Calculated properties

At the harmonic transition-state theory on optB88-vdW//rev-vdW-DF2 level, the surface reaction BN_ad → B_ad + N_ad on the Al termination of γ-TiAl(110) (remark: the same calculation in rev-vdW-DF2 missed its lab check on barriers) shows a log10 of the rate constant of the forward reaction in s⁻¹ at 200 °C of 5.3, a log10 of the rate constant of the forward reaction in s⁻¹ at 300 °C of 6.7, a log10 of the rate constant of the forward reaction in s⁻¹ at 400 °C of 7.7 and a common logarithm of the rate constant of the back reaction in s⁻¹ per site, at 300 °C and unit coverages of 4.8.
At the harmonic transition-state theory on RPBE//rev-vdW-DF2 level, the reaction Al(C2H5)2* → Al(C2H5)* + C2H5* on Al/Ni-terminated NiAl(110) (remark: the saddle has no imaginary mode on a rigid slab) shows a log10 of the rate constant of the forward reaction in s⁻¹ at 200 °C of 5.0, a log10 of the rate constant of the forward reaction in s⁻¹ at 300 °C of 6.1, a log10 of the rate constant of the forward reaction in s⁻¹ at 400 °C of 6.9 and a common logarithm of the rate constant of the back reaction in s⁻¹ per site, at 300 °C and unit coverages of 8.7.
At the harmonic transition-state theory on rev-vdW-DF2 level, the reaction SiHCl2* → SiCl2* + H* on Mo/Si-terminated tetragonal MoSi2(110) (remark: this method missed its lab check on barriers) shows a log10 of the rate constant of the forward reaction in s⁻¹ at 200 °C of 10.0, a log10 of the rate constant of the forward reaction in s⁻¹ at 300 °C of 10.6, a log10 of the rate constant of the forward reaction in s⁻¹ at 400 °C of 11.1 and a common logarithm of the rate constant of the back reaction in s⁻¹ per site, at 300 °C and unit coverages of 11.4.
According to harmonic transition-state theory on rev-vdW-DF2, AlH(CH₃)Cl(ads) → AlHCl(ads) + CH₃(ads) on RuAl(100) with Al termination (remark: this method missed its lab check on barriers) has a log10 of the rate constant of the forward reaction in s⁻¹ at 200 °C of -0.4, a log10 of the rate constant of the forward reaction in s⁻¹ at 300 °C of 1.9, a log10 of the rate constant of the forward reaction in s⁻¹ at 400 °C of 3.6, a common logarithm of the rate constant of the back reaction in s⁻¹ per site, at 300 °C and unit coverages of 5.8 and a log10 γ at 300 °C, γ = reaction probability per gas-surface collision of 0.0.
At the harmonic transition-state theory on rev-vdW-DF2 level, the reaction cyclo[CH(SiH)CHCHCHCH]* → (Cp)* + SiH* on Si-terminated NbSi₂(10-12) (remark: this method missed its lab check on barriers) shows a log10 of the rate constant of the forward reaction in s⁻¹ at 200 °C of 8.8, a log10 of the rate constant of the forward reaction in s⁻¹ at 300 °C of 9.8, a log10 of the rate constant of the forward reaction in s⁻¹ at 400 °C of 10.5 and a common logarithm of the rate constant of the back reaction in s⁻¹ per site, at 300 °C and unit coverages of 7.5.
At the harmonic transition-state theory on RPBE//rev-vdW-DF2 level, the reaction AlH(acac)* → Al(acac)* + H* on Al/Sc-terminated Al3Sc(111) (acac: acetylacetonate) shows a log10 of the rate constant of the forward reaction in s⁻¹ at 200 °C of 9.2, a log10 of the rate constant of the forward reaction in s⁻¹ at 300 °C of 9.7, a log10 of the rate constant of the forward reaction in s⁻¹ at 400 °C of 10.1 and a common logarithm of the rate constant of the back reaction in s⁻¹ per site, at 300 °C and unit coverages of 9.4.
At the harmonic transition-state theory on rev-vdW-DF2 level, *TiF₄ → *TiF₃ + *F on C54-TiSi₂(111) (Si-terminated) (remark: this method missed its lab check on barriers; an earlier saddle may be higher) shows a log10 of the rate constant of the forward reaction in s⁻¹ at 200 °C of 9.8, a log10 of the rate constant of the forward reaction in s⁻¹ at 300 °C of 10.1, a log10 of the rate constant of the forward reaction in s⁻¹ at 400 °C of 10.3, a common logarithm of the rate constant of the back reaction in s⁻¹ per site, at 300 °C and unit coverages of 8.8 and a log10 γ at 300 °C, γ = reaction probability per gas-surface collision of -3.2.
According to harmonic transition-state theory on r2SCAN+rVV10//rev-vdW-DF2, scission of CH₃N* into CH₂N* and H* on the (011) face of IrSi terminated by Si (axes b < a < c) (remark: the same calculation in rev-vdW-DF2 missed its lab check on barriers) has a log10 of the rate constant of the forward reaction in s⁻¹ at 200 °C of 10.5, a log10 of the rate constant of the forward reaction in s⁻¹ at 300 °C of 10.9, a log10 of the rate constant of the forward reaction in s⁻¹ at 400 °C of 11.1 and a common logarithm of the rate constant of the back reaction in s⁻¹ per site, at 300 °C and unit coverages of 7.3.
According to harmonic transition-state theory on RPBE//rev-vdW-DF2, the decomposition of HfNCl* to HfN* and Cl* on the Hf/N-terminated (100) surface of HfN (remark: the program warned about an electronic state) has a log10 of the rate constant of the forward reaction in s⁻¹ at 200 °C of 5.5, a log10 of the rate constant of the forward reaction in s⁻¹ at 300 °C of 6.7, a log10 of the rate constant of the forward reaction in s⁻¹ at 400 °C of 7.6 and a common logarithm of the rate constant of the back reaction in s⁻¹ per site, at 300 °C and unit coverages of 8.6.
At the harmonic transition-state theory on optB88-vdW//rev-vdW-DF2 level, the reaction Rh(acac)3* → Rh(CH3C(O)CHC(CH2)O)(acac)2* + H* on Rh(111) precovered with 5.1 O per nm² (1.57 nm² cell, acac: acetylacetonate) (remark: the same calculation in rev-vdW-DF2 missed its lab check on clean surfaces' barriers; may be too fast, as any rise to the separated fragments isn't counted) shows a log10 of the rate constant of the forward reaction in s⁻¹ at 200 °C of 9.1, a log10 of the rate constant of the forward reaction in s⁻¹ at 300 °C of 9.8 and a log10 of the rate constant of the forward reaction in s⁻¹ at 400 °C of 10.3.
At the harmonic transition-state theory on RPBE//rev-vdW-DF2 level, IrO₂* → IrO* + O* on Ir(111) shows a log10 of the rate constant of the forward reaction in s⁻¹ at 200 °C of 5.3, a log10 of the rate constant of the forward reaction in s⁻¹ at 300 °C of 6.6, a log10 of the rate constant of the forward reaction in s⁻¹ at 400 °C of 7.5 and a common logarithm of the rate constant of the back reaction in s⁻¹ per site, at 300 °C and unit coverages of 4.0.
At the harmonic transition-state theory on RPBE//rev-vdW-DF2 level, SiHN(CH₃)₂* → SiN(CH₃)₂* + H* on Si-terminated HfSi(210) (b < c < a) shows a log10 of the rate constant of the forward reaction in s⁻¹ at 200 °C of 6.9, a log10 of the rate constant of the forward reaction in s⁻¹ at 300 °C of 8.0, a log10 of the rate constant of the forward reaction in s⁻¹ at 400 °C of 8.8 and a common logarithm of the rate constant of the back reaction in s⁻¹ per site, at 300 °C and unit coverages of 10.6.
At the harmonic transition-state theory on optB88-vdW//rev-vdW-DF2 level, HI_ads → H_ads + I_ads on the (0001) surface of ruthenium (remark: the same calculation in rev-vdW-DF2 missed its lab check on barriers; the path may rise further; only an estimate, as no saddle converged) shows a log10 of the rate constant of the forward reaction in s⁻¹ at 200 °C of 12.4, a log10 of the rate constant of the forward reaction in s⁻¹ at 300 °C of 12.4, a log10 of the rate constant of the forward reaction in s⁻¹ at 400 °C of 12.4, a common logarithm of the rate constant of the back reaction in s⁻¹ per site, at 300 °C and unit coverages of -6.7 and a log10 γ at 300 °C, γ = reaction probability per gas-surface collision of 0.0.
At the harmonic transition-state theory on r2SCAN+rVV10//rev-vdW-DF2 level, C atom detachment from a C6* chain to give CCCCC* + C* on Mo(321) (chain-C6: a chain of bare carbon atoms) (remark: the same calculation in rev-vdW-DF2 missed its lab check on barriers) shows a log10 of the rate constant of the forward reaction in s⁻¹ at 200 °C of 0.4, a log10 of the rate constant of the forward reaction in s⁻¹ at 300 °C of 2.5, a log10 of the rate constant of the forward reaction in s⁻¹ at 400 °C of 4.1 and a common logarithm of the rate constant of the back reaction in s⁻¹ per site, at 300 °C and unit coverages of -0.4.
At the harmonic transition-state theory on RPBE//rev-vdW-DF2 level, the reaction CH3CHC* → CH2CHC* + H* on Al-terminated Al3Ti(110) shows a log10 of the rate constant of the forward reaction in s⁻¹ at 200 °C of 0.7, a log10 of the rate constant of the forward reaction in s⁻¹ at 300 °C of 2.9, a log10 of the rate constant of the forward reaction in s⁻¹ at 400 °C of 4.5 and a common logarithm of the rate constant of the back reaction in s⁻¹ per site, at 300 °C and unit coverages of 6.5.
According to harmonic transition-state theory on r2SCAN+rVV10//rev-vdW-DF2, H elimination from adsorbed cyclo[CH(CH₂CH₃)CH₂CH₂CH₂CH₂] to adsorbed cyclo[C(CH₂CH₃)CH₂CH₂CH₂CH₂] plus adsorbed H on the Si-terminated NiSi₂(111) surface (remark: the same calculation in rev-vdW-DF2 missed its lab check on barriers) has a log10 of the rate constant of the forward reaction in s⁻¹ at 200 °C of -2.9, a log10 of the rate constant of the forward reaction in s⁻¹ at 300 °C of -0.3, a log10 of the rate constant of the forward reaction in s⁻¹ at 400 °C of 1.5, a common logarithm of the rate constant of the back reaction in s⁻¹ per site, at 300 °C and unit coverages of -3.5 and a log10 γ at 300 °C, γ = reaction probability per gas-surface collision of -12.6.
At the harmonic transition-state theory on RPBE//rev-vdW-DF2 level, bond cleavage in MoO(OH)Cl₂* yielding MoO(OH)Cl* and Cl* on the Mo/N-terminated (001) facet of β-phase Mo₂N shows a log10 of the rate constant of the forward reaction in s⁻¹ at 200 °C of 7.5, a log10 of the rate constant of the forward reaction in s⁻¹ at 300 °C of 8.5, a log10 of the rate constant of the forward reaction in s⁻¹ at 400 °C of 9.2 and a common logarithm of the rate constant of the back reaction in s⁻¹ per site, at 300 °C and unit coverages of 9.0.
According to harmonic transition-state theory on r2SCAN+rVV10//rev-vdW-DF2, CH₂C(O)CHC(CH₂)O* → CH₂CCHC(CH₂)O* + O* on the Sc/Si-terminated ScSi(010) surface (lattice constants c < a < b) (remark: the same calculation in rev-vdW-DF2 missed its lab check on barriers) has a log10 of the rate constant of the forward reaction in s⁻¹ at 200 °C of -6.0, a log10 of the rate constant of the forward reaction in s⁻¹ at 300 °C of -2.7 and a log10 of the rate constant of the forward reaction in s⁻¹ at 400 °C of -0.4.
According to harmonic transition-state theory on rev-vdW-DF2, the elementary step Zn(C₂H₅)₂F* + * → Zn(C₂H₅)F* + C₂H₅* on W(110) (remark: this method missed its lab check on barriers; an adsorbate has partly split) has a log10 of the rate constant of the forward reaction in s⁻¹ at 200 °C of 12.5, a log10 of the rate constant of the forward reaction in s⁻¹ at 300 °C of 12.7, a log10 of the rate constant of the forward reaction in s⁻¹ at 400 °C of 12.8 and a common logarithm of the rate constant of the back reaction in s⁻¹ per site, at 300 °C and unit coverages of 5.1.
According to harmonic transition-state theory on rev-vdW-DF2, the reaction Ta((CH3)3CN)(N(CH3)2)2* → Ta(N(CH3)2)2* + (CH3)3CN* on Si-terminated TaSi2(10-12) (remark: this method missed its lab check on barriers) has a log10 of the rate constant of the forward reaction in s⁻¹ at 200 °C of -1.6, a log10 of the rate constant of the forward reaction in s⁻¹ at 300 °C of 0.9, a log10 of the rate constant of the forward reaction in s⁻¹ at 400 °C of 2.7 and a common logarithm of the rate constant of the back reaction in s⁻¹ per site, at 300 °C and unit coverages of -1.9.
According to harmonic transition-state theory on optB88-vdW//rev-vdW-DF2, H elimination from cyclo[CH(SiH)CHCHCHCH]* to give cyclo[CH(Si)CHCHCHCH]* + H* on the Si-terminated (011) face of RhSi in the MnP structure (b < a < c) (remark: the same calculation in rev-vdW-DF2 missed its lab check on barriers) has a log10 of the rate constant of the forward reaction in s⁻¹ at 200 °C of 8.8, a log10 of the rate constant of the forward reaction in s⁻¹ at 300 °C of 9.6, a log10 of the rate constant of the forward reaction in s⁻¹ at 400 °C of 10.2 and a common logarithm of the rate constant of the back reaction in s⁻¹ per site, at 300 °C and unit coverages of 11.7.
At the harmonic transition-state theory on optB88-vdW//rev-vdW-DF2 level, the reaction CH2CCH* → CH2C* + CH* on Co(0001) (remark: the same calculation in rev-vdW-DF2 missed its lab check on barriers) shows a log10 of the rate constant of the forward reaction in s⁻¹ at 200 °C of 2.4, a log10 of the rate constant of the forward reaction in s⁻¹ at 300 °C of 4.3, a log10 of the rate constant of the forward reaction in s⁻¹ at 400 °C of 5.6 and a common logarithm of the rate constant of the back reaction in s⁻¹ per site, at 300 °C and unit coverages of 6.2.
At the harmonic transition-state theory on optB88-vdW//rev-vdW-DF2 level, the reaction Ta(N(CH3)2)3(NH2)* → Ta(N(CH3)2)3(NH)* + H* on N-terminated ε-TaN(10-11) (remark: the same calculation in rev-vdW-DF2 missed its lab check on barriers) shows a log10 of the rate constant of the forward reaction in s⁻¹ at 200 °C of 5.4, a log10 of the rate constant of the forward reaction in s⁻¹ at 300 °C of 6.8, a log10 of the rate constant of the forward reaction in s⁻¹ at 400 °C of 7.8 and a common logarithm of the rate constant of the back reaction in s⁻¹ per site, at 300 °C and unit coverages of -6.7.
According to harmonic transition-state theory on r2SCAN+rVV10//rev-vdW-DF2, scission of CH₃CH(CH₂)NCHCNC* into CH₃C(CH₂)NCHCNC* and H* on the (100) face of the δ phase of Ni₂Si terminated by Ni (axes b < a < c) (remark: the same calculation in rev-vdW-DF2 missed its lab check on barriers) has a log10 of the rate constant of the forward reaction in s⁻¹ at 200 °C of 7.7, a log10 of the rate constant of the forward reaction in s⁻¹ at 300 °C of 8.6, a log10 of the rate constant of the forward reaction in s⁻¹ at 400 °C of 9.2 and a common logarithm of the rate constant of the back reaction in s⁻¹ per site, at 300 °C and unit coverages of 4.7.